First-principles data

Formula; Symmetry; System; measured; Functional; Result
Bi2Sb2Te2S; R-3m; -; -; r2SCAN+D4; "calculated density 6.87 g/cm3; DOS(E_F) 0.00 per eV per atom"
NaLiAg2Te2; Pmc21; -; -; r2SCAN+rVV10; "calculated density 5.88 g/cm3; cohesive energy E_c 2.95 eV/atom"
ZnSb2; C2221; -; -; r2SCAN+rVV10; "calculated density 5.29 g/cm3; ΔE vs. competing phases 52 meV per atom; cohesive energy E_c 2.43 eV/atom"
hexagonal AcCu2Ag3; P6/mmm, hexagonal; -; -; r2SCAN; "calculated density 9.51 g/cm3; ΔE vs. competing phases 72 meV per atom; cohesive energy E_c 3.43 eV/atom; DOS(E_F) 0.66 per eV per atom"
CsGe2SiP3; Pmc21; -; -; r2SCAN+rVV10; "calculated density 3.49 g/cm3; ΔE vs. competing phases 18 meV per atom; cohesive energy E_c 3.79 eV/atom"
rhombohedral Lu2Ir2Te; R-3m, rhombohedral; -; -; r2SCAN; "calculated density 12.11 g/cm3; ΔE vs. competing phases 59 meV per atom; cohesive energy E_c 6.12 eV/atom; DOS(E_F) 0.30 per eV per atom"
MgZnSbN3; Cm; -; -; r2SCAN; "calculated density 5.32 g/cm3; ΔE vs. competing phases 67 meV per atom; cohesive energy E_c 3.56 eV/atom"
monoclinic LaYBiO2; C2/m, monoclinic; -; -; r2SCAN+rVV10; "calculated density 7.20 g/cm3; ΔE vs. competing phases -1 meV per atom; cohesive energy E_c 6.34 eV/atom; DOS(E_F) 0.07 per eV per atom"
MgPd2Sb; Fm-3m; -; -; PBE; "calculated density 8.48 g/cm3; ΔE vs. competing phases -20 meV per atom; cohesive energy E_c 3.50 eV/atom; DOS(E_F) 0.34 per eV per atom"
trigonal CaCu2Te2; P-3m1, trigonal; -; -; r2SCAN+rVV10; "calculated density 5.99 g/cm3; ΔE vs. competing phases 88 meV per atom; cohesive energy E_c 3.82 eV/atom"
tetragonal Cs3Te; I-42m, tetragonal; -; -; r2SCAN+rVV10; "calculated density 3.62 g/cm3; ΔE vs. competing phases 88 meV per atom; cohesive energy E_c 2.06 eV/atom; DOS(E_F) 0.24 per eV per atom"
CaAuCd; Pnma; -; -; r2SCAN; "calculated density 8.23 g/cm3; ΔE vs. competing phases -38 meV per atom; cohesive energy E_c 2.87 eV/atom; DOS(E_F) 0.43 per eV per atom"
cubic LiLa2Ga; Fm-3m, cubic; -; -; r2SCAN; "calculated density 5.35 g/cm3; cohesive energy E_c 3.41 eV/atom; DOS(E_F) 0.814 per eV per atom"
trigonal NaPbBiF6; P3, trigonal; -; -; r2SCAN; "calculated density 7.23 g/cm3; ΔE vs. competing phases -1 meV per atom; cohesive energy E_c 3.97 eV/atom"
monoclinic K4NaNb3O10; Cm, monoclinic; -; -; r2SCAN; "calculated density 3.37 g/cm3; ΔE vs. competing phases 99 meV per atom; cohesive energy E_c 5.41 eV/atom"
trigonal LiCu2Zn2Ga; P-3m1, trigonal; -; -; r2SCAN; "calculated density 7.24 g/cm3; ΔE vs. competing phases 39 meV per atom; cohesive energy E_c 2.68 eV/atom; DOS(E_F) 0.20 per eV per atom"
Ca2Pd3PtAs3; Imm2; -; -; r2SCAN; "calculated density 7.67 g/cm3; ΔE vs. competing phases 44 meV per atom; cohesive energy E_c 4.27 eV/atom; DOS(E_F) 0.47 per eV per atom"
orthorhombic TiGeSi; Cmcm, orthorhombic; -; -; r2SCAN; "calculated density 5.43 g/cm3; ΔE vs. competing phases 83 meV per atom; cohesive energy E_c 4.86 eV/atom; DOS(E_F) 0.28 per eV per atom"
spinel magnesium indate; -; -; -; r2SCAN; "calculated density 5.90 g/cm3; ΔE vs. competing phases 39 meV per atom; cohesive energy E_c 4.69 eV/atom"
trigonal CaEuSnCl6; P312, trigonal; -; -; r2SCAN+rVV10; "calculated density 3.30 g/cm3; cohesive energy E_c 3.98 eV/atom"
monoclinic CsBiF4; P2_1, monoclinic; -; -; rev-vdW-DF2; "calculated density 5.00 g/cm3; ΔE vs. competing phases 31 meV per atom"
Ba3Mg4Ge4; I4/mmm; -; -; r2SCAN; "calculated density 4.49 g/cm3; ΔE vs. competing phases 5 meV per atom; cohesive energy E_c 3.19 eV/atom; DOS(E_F) 0.08 per eV per atom"
tetragonal YbAlSi; I4_1md, tetragonal; -; -; r2SCAN; "calculated density 6.13 g/cm3; ΔE vs. competing phases 11 meV per atom; cohesive energy E_c 3.97 eV/atom; DOS(E_F) 0.70 per eV per atom"
orthorhombic Mg2Ru2BeB; F222, orthorhombic; -; -; r2SCAN; "calculated density 5.44 g/cm3; ΔE vs. competing phases 181 meV per atom; cohesive energy E_c 4.45 eV/atom; DOS(E_F) 0.29 per eV per atom"
orthorhombic Ta2MoH2; Imm2, orthorhombic; -; -; r2SCAN; "calculated density 13.50 g/cm3; cohesive energy E_c 5.39 eV/atom; DOS(E_F) 0.263 per eV per atom"
CaOsCuH6; R3m; -; -; r2SCAN; "calculated density 5.80 g/cm3; ΔE vs. competing phases 225 meV per atom; cohesive energy E_c 3.25 eV/atom; DOS(E_F) 0.29 per eV per atom"
orthorhombic ThPS; Imma, orthorhombic; -; -; r2SCAN; "calculated density 7.56 g/cm3; ΔE vs. competing phases 27 meV per atom; cohesive energy E_c 5.86 eV/atom; DOS(E_F) 0.35 per eV per atom"
trigonal anhydrous magnesium chloride; P-31m, trigonal; -; "MgCl2 (R-3m): cohesive energy 1032.4 kJ/mol (enthalpy of atomisation at 298 K); MgCl2 (chloromagnesite, R-3m): density 2.325 g/cm³"; r2SCAN; "calculated density 2.48 g/cm3; ΔE vs. competing phases 41 meV per atom; cohesive energy E_c 3.56 eV/atom"
monoclinic titanium(III) oxyfluoride; P2_1/c, monoclinic; spin polarization neglected; TiOF (rutile, P42/mnm): density 4.22 g/cm³ (X-ray density, X-ray cell); r2SCAN+rVV10; "calculated density 4.13 g/cm3; cohesive energy E_c 6.29 eV/atom"
Ir3Pd3Pt4H2; P-4m2; -; -; PBEsol; "calculated density 18.26 g/cm3; DOS(E_F) 0.94 per eV per atom"
trigonal Rb2Ag3BH4; P3, trigonal; -; -; r2SCAN+rVV10; "calculated density 4.17 g/cm3; ΔE vs. competing phases 61 meV per atom; cohesive energy E_c 2.90 eV/atom; DOS(E_F) 0.15 per eV per atom"
K3TaSe2S2; Fmm2; -; -; r2SCAN+rVV10; "calculated density 3.59 g/cm3; ΔE vs. competing phases 8 meV per atom; cohesive energy E_c 4.22 eV/atom"